FLiO3Se in C2/m, on the lattice of LiSO3F by r2SCAN → calculated minimum direct energy gap 4.500 eV
Al4NAs2P in I-4 by evGW0@r2SCAN → calculated minimum direct energy gap 1.825 eV